Computed values

## AgIn3P2Te2 [P-4m2], In self-interstitial
r2SCAN+rVV10 results
remark: may include the filling of a band, with the framework broken
interstitial indium binding energy: -1.72 eV